First-principles data

Compound	Symmetry	Case	Theory	Remark	Result
4H-SiC	-	magnesium-gallium pair (Mg_Si–Ga_Si), 4H polytype, charge 0, Cs symmetry, local vibrational mode: the 3rd highest of 3, mostly of atoms other than the defect's Mg, in a phonon gap	r²SCAN	its lab check passed, but had no case like this	isotope shift of the harmonic wavenumber (²⁶Mg in place of ²⁴Mg at the defect's Mg) -0.8 cm-1
ZrHfO4	Pc	silicon-scandium pair (Si_Hf–Sc_Hf), polar orthorhombic phase, Hf and Zr in alternate (001) planes, charge -1, C1 symmetry, local vibrational mode: the highest of 3, mainly a stretch of O-Si	r²SCAN	its lab check passed, but had no case like this; the structure may be metastable in r2SCAN	isotope shift of the harmonic wavenumber (³⁰Si in place of ²⁸Si at the defect's Si) -4.1 cm-1; isotope shift of the harmonic wavenumber (¹⁸O in place of ¹⁶O at an O 1.67 Å from the defect's Si) -30.7 cm-1